DFT results

We ran r2SCAN on HSE06 geometries on Re replacing Al (ReAl) in wurtzite aluminum nitride (charge +3, spin 1/2, about Cs symmetry, nucleus: Al with 4 N at 1.86 to 2.01 Å, 3.23 Å from the atom with the most spin) and found that its e²qQ/h of ²⁷Al is 10.6 MHz and its spin density integrated over the atom's Voronoi cell is 0.013 electrons.

When the Hf–Ge complex (HfAl–GeAl) in alpha-alumina (charge +1, spin 1/2, about C3 symmetry, nucleus: Al with 6 O at 1.83 to 1.98 Å, 3.4 Å from the atom with the most spin, mean of 3 alike) is calculated with DD-PBE0 on HSE06 geometries (remark: this charge is never the stable one), the e²qQ/h of ²⁷Al is 2.94 MHz and the spin density integrated over the atom's Voronoi cell is 0.002 electrons.